Compound & System & Method & Remark & Result \\
\hline
interfacial Si dangling bond with two Si and one Ge neighbours at HfO$_{2}$/SiO$_{2}$ on Si$_{0.75}$Ge$_{0.25}$(001) coherently strained to Si & 0.4 Å into the Si0.75Ge0.25 from interface 1, the upper (001) face of Si0.75Ge0.25 against SiO2, total charge 0, reaction: among the atoms of Si• + HF, a step that breaks Ge-Si, Hf-F and O-H and forms Si-F and Si-H & LC-ωPBE & one path at one site in one model; a more direct path may be much lower; not checked against measurements & TS energy referenced to the separated reactants, neutral dangling bond and gas-phase HF 1.26 eV \\
the aqueous conversion of [Fe(C2H6O2)(H2O)4]³⁺ (octahedral, sextet, ligand bound by 2 alcohol OH, protonated at coordinated alcohol O ×2) to [Fe(C2H6O2)(H2O)6]³⁺ (pentagonal bipyramidal, sextet, ligand bound by 1 alcohol OH, protonated at alcohol O and coordinated alcohol O) & balanced by liquid water; ligand, in any protonation state: ethylene glycol & LC-ωPBE-D3(BJ)/SMD//B3LYP-D4 with no outer waters & not checked against measurements & standard free energy change ΔG° at 25 °C 43.3 kJ mol⁻¹ \\
Pt(111)/w-Al$_{0.67}$Sc$_{0.33}$N(0001)/Pt(111) capacitor in short circuit & monodomain ferroelectric 10 cation layers thick, fcc Pt strained to be commensurate with it, less abundant cation ordered into zigzag chains, sharp interfaces & spin-polarized r2SCAN+rVV10 on geometries relaxed without spin & the same calculation in HSE06 missed its lab check & electron SBH at the interface on the tail side of the polarization vector 1.88 eV; conduction-band offset from the electrode Fermi level (P toward the interface) 2.20 eV; hole Schottky barrier height with polarization pointing away from the interface 1.46 eV; hole SBH at the interface on the head side of the polarization vector 1.14 eV \\
amorphous In-Zn oxide (In:Zn = 1:2) & 48 Zn atoms, defect-free, quenched sample 2 & DFT (r2SCAN) & such values missed their lab check; a learned potential made the glass & mean absolute ⁶⁷Zn quadrupolar coupling constant C_Q over all sites 22.1 MHz; mean absolute value of C_Q (e²qQ/h) for ⁶⁷Zn in the 39 ZnO4 polyhedra 22.2 MHz; mean absolute value of C_Q (e²qQ/h) for ⁶⁷Zn in the 7 ZnO5 polyhedra 13.4 MHz \\
gaseous InBr3 & - & RPBE//r2SCAN+rVV10 & only r2SCAN+rVV10 has a lab check's verdict & E(dimer) − 2E(monomer), per dimer -0.63 eV \\
hydroxylated m-HfO$_{2}$(-111) (2.3 terminal OH and 2.3 μ-OH per nm²) & gain peak (mostly the O-H stretch of hydrogen-bonded OH bonded to two Hf) in the infrared difference spectrum (after less before, reacting groups only, field normal to the surface, 20 cm-1 line width) of the step O-H* + HfCl4 → O-HfCl3* + HCl, cell area 1.3 nm² & r2SCAN+rVV10 & not checked against measurements; the product may have lower forms & gain in integrated IR intensity per cell, taken as that of one line of matching height 28 km/mol \\
a-In–Ga–Zn–O with cation ratio In:Ga:Zn = 4:2:3 & Ga atom (bonded to 4 O; to 5 O without the defect; 2.91 Å from the defect) at interstitial H (charge -1; as a hydroxyl; nearest metals In at 2.4 Å, In at 2.5 Å, Ga at 2.9 Å, Ga at 2.9 Å and In at 3.1 Å) & DFT (r2SCAN) & such values missed their lab check; a learned potential made the glass; it may ionize in a larger cell; metals trap two of the electrons, and in HSE06 such forms are almost never as stable as charge +1; includes a lasting rearrangement of the glass; the sign means little, as η is near 1 & gallium-71 quadrupolar coupling C_Q 16.5 MHz; electric-field-gradient (EFG) asymmetry η 0.94 \\
gaseous BCl2(NMe3) & name: dichloro(trimethylamine)boron & ωB97X-D3(BJ) & - & Hirshfeld charge of the boron atom -0.04 e; Hirshfeld partial charge on each chlorine atom -0.17 e; Hirshfeld charge on the trimethylamine ligand 0.39 e; integrated spin density on the B atom (Hirshfeld partitioning) 0.65; Hirshfeld spin population on each Cl atom 0.11; Hirshfeld spin population on the trimethylamine ligand 0.14 \\
anatase TiO$_{2}$ supercell of 8 formula units with 1 Ti replaced by Pb and 2 H added interstitially & lowest-energy configuration found, relaxed to zero stress, space group P2, parent anatase axes with a ≤ b, single domain at 0 K and constant strain & DFT-PBEsol & the same calculation in r2SCAN+rVV10 missed its lab check & large-signal ε$_{r}$ (E ∥ b, ±1 MV/cm) 37.9; polarisation response to a 1 MV/cm field along b, in the less polarisable sense 3.25 μC/cm²; volumetric capacitive energy density at 1 MV cm⁻¹ along b, for the field sign giving the smaller induced polarization 1.62 J/cm³; induced polarization ΔP at E = 1 MV/cm in the more polarizable sense of b 3.28 μC/cm²; volumetric capacitive energy density at 1 MV cm⁻¹ along b, for the field sign giving the larger induced polarization 1.63 J/cm³ \\
the gas-phase ion-pair formation e⁻ + CFCl3 → CFCl2⁺ + Cl⁻ + e⁻ & - & B2GP-PLYP-D3(BJ)//ωB97X-D3(BJ) & not checked against measurements & thermodynamic threshold energy at 0 K 7.75 eV \\
zinc blende Ga0.75Sc0.25N with La on 12.5% of the cation sites & stress-free, one quasi-random Ga30Sc12La6N48 cell & DFT (LDA) & not checked against measurements & a 4.663 angstrom \\
AlI$_{3}$ on the Al-terminated (001) surface of θ-phase CuAl$_{2}$ & - & rev-vdW-DF2 & this method missed its lab check; some starts fell apart, so it may be short-lived & chemisorption or physisorption energy (negative if bound) -2.18 eV; formation energy E$_{f}$ with respect to solid aluminum and gaseous HI and H$_{2}$ -4.89 eV \\
antiparallel HfS$_{2}$/GaS heterobilayer with AbbA BaC stacking (HfS$_{2}$ on top) & anion positions in capital letters, lowest plane first, strained to remove the lattice mismatch & optB86b-vdW & not checked against measurements & valence band edge referenced to the upper vacuum level -6.298 eV; conduction band minimum relative to the top vacuum level -5.322 eV \\
gaseous CClBrI2 & name: bromochlorodiiodomethane & ωB97M-V without VV10//ωB97X-D3(BJ) & not checked against measurements & mean static electronic polarizability ⟨α⟩ 17.2 Å³ \\
H$_{3}$PO$_{4}$-mediated aqueous Si–N bond hydrolysis in the Si(OSiH$_{3}$)$_{3}$-NHSiH$_{3}$ cluster model of SiO_xN_y & 1 M etchant, 3 more waters treated explicitly, associative channel & ωB97M-V/SMD//B3LYP-D4 & this method missed its lab check; ωB97M-V's Si-N barriers are far below those from measured etch rates & gas-phase electronic contribution to the activation free energy at 25 °C -38.1 kJ mol⁻¹; continuum solvation correction ΔΔG_solv to the free-energy barrier at 25 °C 21.2 kJ mol⁻¹; ΔZPE term of the free-energy barrier ΔG‡ at 25 °C 16.2 kJ mol⁻¹; thermal correction to ΔH‡ at 25 °C (ZPE not included) -1.7 kJ mol⁻¹; entropy correction (-TΔS) to the Gibbs activation energy at 25 °C 64.2 kJ mol⁻¹ \\
amorphous indium gallium oxide with an atomic In:Ga ratio of 1:1 & In atom (bonded to 5 O; to 6 O without the defect; 3.97 Å from the defect) at an O vacancy (charge +2; the missing O was bonded to 1 In and 3 Ga; nearest metals In at 2.0 Å, Ga at 2.3 Å, Ga at 2.5 Å, Ga at 2.6 Å and Ga at 2.9 Å) & LAK on r2SCAN geometries & such values missed their lab check, which had only other elements; a learned potential made the glass & C_Q(¹¹⁵In) 248 MHz \\